First-principles data

Q: What does PBEsol give for the band of the Si-O stretch of OH bonded to Si (mixed with the motion of the slab's own bonds; the higher in wavenumber of 2 such; 2 modes per cell) at the reacting site after the step O-SiMe3* + SiCl4 → O-SiCl3* + SiMe3Cl (earlier: SiMe3(NMe2) binds at O-H and loses NMe2 as HNMe2) on α-cristobalite SiO2(101) with 4.9 single silanols per nm² (1.6 nm² cell) (remark: such values missed their lab check in r2SCAN+rVV10; the product may have lower forms)?
A: The harmonic freq. (intensity-weighted avg.) is 973 1/cm.

Q: What does HSE06 give for the (C_As–V_Ga) defect complex in zinc-blende GaAs (net spin 2 μB at charge -2 and 1 μB at charge -3) (remark: the pair isn't bound at some charges)?
A: The offset ΔQ of the potential energy curve minima for charge states -2 and -3 is 3.18 amu^½ Å and the maximum displacement of any atom between the q = -2 and q = -3 geometries is 0.21 Å.

Task: estimate the r2SCAN result for a Ga atom (bonded to 4 O; 3.80 Å from the defect) at an O vacancy holding two H (charge +2; as one H on metal and a hydroxyl; the missing O was bonded to 3 Ga; nearest metals Ga at 1.9 Å, Ga at 2.0 Å, Ga at 2.1 Å, Zn at 3.0 Å and Ga at 3.1 Å) in amorphous gallium zinc oxide with an atomic Ga:Zn ratio of 5:1 (remark: not checked against measurements; a learned potential made the glass; without the cell's charged background, about 0.2 eV higher per unit of positive charge; with the core hole its sign may differ).
Answer: Ga 1s XPS binding energy shift (initial-state approximation) referenced to the mean of all Ga sites in the defect-free film 0.02 eV and initial-state chemical shift of the Ga 1s XPS binding energy from the same atom's defect-free value 0.01 eV

Task: estimate the rev-vdW-DF2 result for the formation of HCO* and OH* from HCOOH* on molybdenum (321) precovered with C₆H₆ at an areal density of 1.2 × 10¹⁴ cm⁻² (1.67 nm² cell) (remark: not checked against measurements).
Answer: reaction energy at infinite separation of the adsorbed species -1.69 eV

Task: estimate the binary-encounter-Bethe (BEB) theory on G0W0 levels//ωB97X-D3(BJ) result for gaseous CoCp(C4H6) (name: (butadiene)(cyclopentadienyl)cobalt) (remark: not checked against measurements).
Answer: 8 eV total electron ionisation (EI) cross-section 0.131 Å², 10 eV total electron ionisation (EI) cross-section 1.00 Å², 12 eV total electron ionisation (EI) cross-section 2.20 Å², 15 eV total electron ionisation (EI) cross-section 4.81 Å², 20 eV total electron ionisation (EI) cross-section 10.1 Å² and 30 eV total electron ionisation (EI) cross-section 18.0 Å²

Task: estimate the harmonic transition-state theory on RPBE//rev-vdW-DF2 result for the reaction N2O* → N2* + O* on Rh(111) precovered with 1.9 (MeCp) per nm² (1.57 nm² cell) (remark: the reactant is unbound in this method, so this means little).
Answer: log10(kf/s⁻¹) at 200 °C 13.0, log10(kf/s⁻¹) at 300 °C 13.1 and log10(kf/s⁻¹) at 400 °C 13.1

Task: estimate the PBE0-D3(BJ)//ωB97X-D3(BJ) result for the gas-phase reaction In(CH₃)₃ + PH₃ → In(CH₃)₂(PH₂) + CH₄.
Answer: enthalpy of reaction at 298 K -84.0 kJ mol⁻¹

Q: What does dielectric-dependent r2SCAN hybrid on r2SCAN geometries give for Ge_Si at the C core of the vacancy-type Frank partial in SiC (P6₃mc) (4H polytype, Burgers vector 1/4[0001], line along ⟨11-20⟩, fault plane (0001), lowest core structure found, one defect per 12.3 Å of line) (remark: the same calculation in r2SCAN missed its lab check in Si; the clean core has a lower form, which was corrected for; the core shifts or is rebuilt, so it depends on the defects' spacing)?
A: The binding energy to the dislocation in charge state 0 (positive = attractive) is 0.56 eV.

Task: estimate the r2SCAN + T-matrix and Boltzmann transport result for Fe_Al in cubic AlSb (neutral, 5 unpaired electrons, 1e20 defects/cm³) (remark: this method missed its lab check; leaves out scattering by the defect's spin or reorientation).
Answer: average defect scattering rate of 0.5 THz phonons from mass contrast alone 0.0039 ns⁻¹, average defect scattering rate of 1 THz phonons from mass contrast alone 0.086 ns⁻¹, average defect scattering rate of 1.5 THz phonons from mass contrast alone 1.1 ns⁻¹, average defect scattering rate of 2 THz phonons from mass contrast alone 4.9 ns⁻¹ and average defect scattering rate of 3 THz phonons from mass contrast alone 3.5 ns⁻¹

Q: What does PBEsol ΔSCF on r2SCAN geometries give for Hf on Si's site next to P on Si's site in β-Si3N4 (P63/m) (charge -3, atom: N with 2 Si at 1.72 to 1.77 Å, 1 P at 1.83 Å and 1 Hf at 2.37 Å, 1.8 Å from the defect) (remark: such values missed their lab check)?
A: The N 1s binding energy shift with respect to the corresponding site in the pristine bulk is -1.02 eV and the N 1s XPS chemical shift vs. the mean of all nitrogen sites in the defect-free crystal is -0.92 eV.

Q: What does r2SCAN ΔSCF on r2SCAN+rVV10 geometries give for a Cl atom (bonded to Hf of the surface; accepting an H bond from O; Cl-surface Hf 2.60 Å) of reacted Si2Cl6 (split into Cl4Si2 (on O) and 2 × Cl (on Hf)) on (-111)-oriented monoclinic HfO₂ with a hydroxylated surface holding 2.3 terminal OH, 2.3 bridged OH and 2.3 H₂O per square nanometre (coverage 0.76 per nm²) (remark: its lab check passed, but had no case like this; other products may be lower)?
A: The Cl 2p3/2 binding energy (referenced to the vacuum level of the adsorbate-free surface, calibrated to one measured line) is 203.16 eV.

Q: What does PBEsol on HSE06 geometries give for Tc_Al in sapphire (Al₂O₃) (charge +1, spin 3/2, about C3 symmetry, nucleus: O with 3 Al at 1.86 to 2.01 Å and 1 Tc at 1.96 Å, 1.96 Å from the atom with the most spin, mean of 3 alike)?
A: The isotropic hyperfine parameter a for ¹⁷O is -0.55 MHz, the axial component of the ¹⁷O hyperfine tensor, (A∥ − A_iso)/2 is 3.37 MHz and the net unpaired spin inside the atomic Voronoi polyhedron is 0.135 electrons.

Task: estimate the RPBE//rev-vdW-DF2 result for the reaction CH3C* → CH3* + C* on Ir(100) (remark: not checked against measurements).
Answer: reaction energy at infinite separation of the adsorbed species 0.52 eV

Q: What does r2SCAN+rVV10 give for the ligand transfer F* + TiBr4 → Br* + TiFBr3, which hands Br to a top Zr atom (originally bonded to 6 F) on β-ZrF₄(100) slab (1.54 nm² cell) (remark: the saddle may be that of another motion)?
A: The interatomic Br-Zr distance in the activated complex (bond made by the reaction) is 2.54 Å, the interatomic Ti-F distance in the activated complex (bond made by the reaction) is 2.03 Å, the Ti-Br separation at the saddle point (bond broken in the reaction) is 4.25 Å, the F-Zr separation at the saddle point (bond broken in the reaction) is 2.06 Å and the minimum possible magnitude of the TS imaginary frequency is 19 1/cm.

Task: estimate the r2SCAN result for an In atom (bonded to 4 O; 3.48 Å from the defect) at an O vacancy holding two H (charge +2; as one H on metal and a hydroxyl; the missing O was bonded to 4 In; nearest metals In at 1.9 Å, In at 2.4 Å, In at 2.5 Å, In at 2.9 Å and Zn at 3.5 Å) in amorphous indium zinc oxide with an atomic In:Zn ratio of 2:1 (remark: not checked against measurements; a learned potential made the glass; without the cell's charged background, about 0.2 eV higher per unit of positive charge; with the core hole its sign may differ).
Answer: In 1s XPS binding energy shift (initial-state approximation) referenced to the mean of all In sites in the defect-free film 0.59 eV and initial-state chemical shift of the In 1s XPS binding energy from the same atom's defect-free value 0.20 eV

Q: What does ωB97X-D3(BJ) give for the gas-phase ligand exchange Ir(hfac)(CO)2 + BH3 → IrH(CO)2 + BH2OC(CF3)(CHC(CF3)(O)) (hfac: hexafluoroacetylacetonate)?
A: The entropy of the singlet transition state for step 1 of 2 relative to the separated reactants at 298 K and 1 bar is -143.2 J/(mol K) and the ZPE correction to the TS enthalpy relative to the isolated reactants (singlet surface, step 1 of 2) is 9.3 kJ mol⁻¹.